DFT results

When an O vacancy with added NH near the interface of SiO2 on the polar faces of 4H-SiC (0.7 Å inside the amorphous SiO2 layer from interface 2, which it forms with the C face ((000-1)) of 4H-SiC) is calculated with HSE06 (remark: one site in one model; the passivant doesn't stay bonded at the defect), the net spin magnetic moment in charge state +2 is 0.00 μ_B.
When a near-interface O vacancy with added NH, for a-SiO2 on a-InGaZnO4 (2.2 Å deep in a-InGaZnO4, measured from interface 1) is calculated with HSE06 (remark: one site in one model; the passivant doesn't stay bonded at the defect; the defect moves or rebonds away from this site), the net spin magnetic moment in charge state +3 is 1 μ_B and the maximum Hirshfeld spin moment on a single atom (N), charge state +3 is 0.60 μ_B.
We ran HSE06 on N-decorated O vacancy near the interface of amorphous HfO2 on amorphous SiO2 (0.8 Å deep in a-SiO2, measured from interface 1) (remark: one site in one model) and found that its net spin magnetic moment in charge state +1 is 0.00 μ_B, its shortest bond length of the N atom, to O, charge state +1 is 1.502 Å and its IAO charge of the N atom, charge state +1 is -0.63 e.
When a Si dangling bond (backed by three O) with added F near the interface of nitrided SiO2 on Si0.75Ge0.25(110) strained to Si (6.1 Å deep in a-SiO2, measured from interface 1) is calculated with HSE06 (remark: one site in one model), the net spin magnetic moment in charge state 0 is 0.00 μ_B, the shortest bond length of the F atom, to Si, charge state 0 is 1.578 Å and the IAO charge of the F atom, charge state 0 is -0.54 e.